Formula; System; Functional; Remark; Depth of the bulk conduction band minimum below the mean vacuum level of the two faces [eV]
m-HfO2 (110) slab in vacuum (P21/c, 8 cation layers); 4 H2O adsorbed on each surface per 38 Å² cell; r2SCAN+rVV10; "not checked against measurements; some molecules are loosely bound and turn easily; sensitive to the arrangement of H; the k-mesh can miss a band edge"; 2.12